Calculated properties

| crystal | system | method | remark | principal ²⁹Si hyperfine value (smallest in size) [MHz] | principal ²⁹Si hyperfine value (middle in size) [MHz] | principal ²⁹Si hyperfine value (largest in size) [MHz] |
|---|---|---|---|---|---|---|
| 4H-SiC | complex formed by substitutional magnesium on the silicon site and a silicon antisite on the carbon site, 4H polytype, charge +3, spin 1/2, on the quasi-cubic site of C and the quasi-cubic site of Si, about Cs symmetry, nucleus: Si with 4 C at 1.82 to 1.97 Å, 1 Mg at 2.39 Å and 3 Si at 2.45 to 2.49 Å, part of the defect, 4.29 Å from the atom with the most spin | HSE06 | the isotropic part lacks core polarization | 2.98 | 3.24 | 3.82 |